Simulation summary

formula & case & method & remark & ionisation energy [eV] \\
\hline
InTe & 2D sheet, two layers, turned 180°, Te over In & optB86b-vdW & - & 5.2 \\
WSeTe & 2D sheet, two layers, parallel, Te over W & PBE+D3(BJ) & doubtful & 5.2 \\
MoTe2 & 2D sheet, two layers, turned 180°, Te over Mo & rev-vdW-DF2 & - & 5.0 \\
MoSeTe & 2D sheet, two layers, turned 180°, Te over Se & vdW-DF & doubtful & 5.7 \\
PtSe2 & 2D sheet, two layers, parallel, Se over Se & WC & - & 5.3 \\
MgI2 & sheet & r²SCAN+D3(BJ) & - & 6.7 \\
Bi2S3 & sheet, two layers, parallel, S over a deeper S & HSE06@PBE & - & 6.5 \\
Bi2Se3 & 2D sheet, two layers, turned 180°, Se over Bi & PBE+D3(BJ) & - & 5.6 \\
WSe2 & sheet, two layers, parallel, Se over W & rev-vdW-DF2 & - & 5.3 \\
SnS2 & 2D sheet & hybrid DFT (HSE06) & - & 7.4 \\
WS2 & sheet, two layers, turned 180°, S over a hollow & DFT-PBE & - & 5.1 \\
Sb2SSeTe & 2D sheet, two layers, parallel, Te over Sb & PBEsol+D3(BJ) & doubtful & 5.8 \\